First-principles data

Compound & Symmetry & System & Functional & Remark & Result \\
\hline
Si2N2O (amorphous surface, NH2: 1.7 nm⁻², OH: 3.4 nm⁻², NH: 3.4 nm⁻²) & - & band of the N-H stretch of NH bonded to two Si (2 modes per cell), supercell cross-section 1.2 nm² & r²SCAN+rVV10 & one small patch, and a learned potential made the glass & mean bond distance of the stretching bonds 1.015 Å; longitudinal Cartesian force constant between the bonded atoms 41.1 eV/Å² \\
bare Ru(0001) slab & - & reaction Ru(EtCp)(dmpd) → C14H19Ru* + H* (by C-H scission; Ru(EtCp)(dmpd) = (2,4-dimethylpentadienyl)(ethylcyclopentadienyl)ruthenium) at a full inhibitor layer of bis(dimethylamino)dimethylsilane (bound by SiMe2(NMe2)2 → SiC6H17N2* + ½ H2; 1.9 per nm²), simulation cell cross-section 1.57 nm² & rev-vdW-DF2//r²SCAN+rVV10 & not checked against measurements; an unconfirmed saddle; the inhibitors move aside, over an unknown barrier & transition-state energy referenced to the reactants at infinite separation 0.50 eV; ETS − EIS, with the adsorbed state as initial state (IS) 1.18 eV; transition-state destabilization by the inhibitor (positive if raised), inhibited minus uninhibited surface at their respective best sites 1.66 eV \\
W-terminated WC-type WC(0001) / bcc W(110) junction & - & stacking listed from the bottom, 14:15 coincidence supercell, up to 1.4% strain, close-packed rows aligned & PBEsol & the same calculation in r2SCAN missed its lab check; an idealized interface & work of adhesion between WC (bottom) and W (top) 6.15 J m-2 \\
β-Si3N4 & P63/m & interstitial Zn, charge +2, no free-carrier scattering, averaged over directions & r²SCAN + T-matrix and Boltzmann transport & this method missed its lab check on dopants that give free carriers; the defect's scattering is probably a little low; this method makes the pure crystal's conductivity far too high; rough, as an atom is too loosely held to be harmonic & lattice contribution to the thermal conductivity at 300 K with 1 × 10¹⁷ defects per cm³ 205 W/mK; lattice component of the thermal conductivity at 300 K with 1 × 10¹⁸ defects per cm³ 202 W/mK; lattice thermal conductivity (LTC) with 1 × 10^19 defects/cm^3 at T = 300 K 187 W/mK; κL at 300 K with 1 × 10²⁰ defects/cm³ 131 W/mK; κL at 300 K with 1 × 10²¹ defects/cm³ 51.0 W/mK \\